3C-SiC (#216), tin on the carbon site (SnC), defect charge +3, spin moment 3 μB, concentration 1·10²⁰ cm⁻³, neglecting scattering by free electrons and holes / PBEsol (partly with r2SCAN force constants) + T-matrix and Boltzmann transport (remark: the same calculation in r2SCAN missed its lab check on dopants that give free carriers; the defect's scattering is probably a little low; leaves out scattering by the defect's spin or reorientation; may not be converged in the phonon mesh; from a small supercell, whose images affect the defect strongly) / relative decrease in lattice thermal conductivity κL at 300 K: 67 % / thermal resistivity increment ΔW (300 K): 4.1 m K/kW